{"compound": "InGaP2 (001) contacted by ScSi", "method": "r2SCAN with HSE06 band edges", "remark": "this method failed a lab check: a barrier's change between two contacts on one III–V crystal; this method failed a lab check: a barrier's change between two nitrides or other such compounds on Si or Ge", "electron barrier height [eV]": 0.61, "hole barrier height [eV]": 1.12}
{"compound": "tetragonal InGaAs2 (112) [zincblende (110)]/tetragonal BaSrTi2O6 (100) [perovskite (110)] interface", "method": "r2SCAN+rVV10", "interfacial work of separation [J m-2]": 1.02, "d_min (film–substrate) [Å]": 1.95, "interface dipole potential [eV]": 1.03}
{"compound": "amorphous Al0.5Y0.5O1.09N0.27 on top of GaN", "method": "r²SCAN", "remark": "a learned potential made the glass", "ρ (insulator) [g/cc]": 4.065, "optical dielectric constant of the insulator": 3.612}
{"compound": "monolayer WSe2 on Zr(10-10)", "method": "r2SCAN+rVV10", "remark": "the sheet didn't stay whole", "ideal work of separation (unrelaxed) [J m-2]": 1.839, "interface distance d [Å]": 2.255, "WF of the contact [eV]": 3.820, "E_vac(with sheet) − E_vac(without sheet) [eV]": 0.465}
{"compound": "In0.6875Al0.3125As0.6875P0.3125/InP heterostructure, (110) orientation, at the in-plane lattice constant of InP", "method": "HSE06 + SOC", "conduction band offset (InP relative to In0.6875Al0.3125As0.6875P0.3125) [eV]": -0.107, "valence band offset (In0.6875Al0.3125As0.6875P0.3125 relative to InP) [eV]": 0.183, "calculated band gap of In0.6875Al0.3125As0.6875P0.3125 [eV]": 1.308, "calculated band gap of InP [eV]": 1.384}
{"compound": "rhombohedral CaCN2 (11-20)/orthorhombic InOF (111)", "method": "r2SCAN+rVV10 with HSE06 band edges", "valence band offset (CaCN2 relative to InOF) [eV]": 2.81, "conduction band offset (CaCN2 relative to InOF) [eV]": 4.52}
{"compound": "monoclinic AlGa3N4 (010) [wurtzite (11-20)]/rhombohedral MnTiO3 (01-12)", "method": "r2SCAN+rVV10 with HSE06 band edges", "valence band offset (AlGa3N4 relative to MnTiO3) [eV]": -0.31, "conduction band offset (AlGa3N4 relative to MnTiO3) [eV]": 0.07}
{"compound": "LaAlxLu1−xO3 (x = 0.5)/SrxPb1−xSnO3 (x = 0.5) heterostructure, (001) orientation, at the in-plane lattice constant of LaAl0.5Lu0.5O3", "method": "a dielectric-dependent hybrid + SOC", "valence band offset (LaAl0.5Lu0.5O3 relative to Sr0.5Pb0.5SnO3) [eV]": -0.365, "calculated band gap of LaAl0.5Lu0.5O3 [eV]": 6.499, "calculated band gap of Sr0.5Pb0.5SnO3 [eV]": 3.372}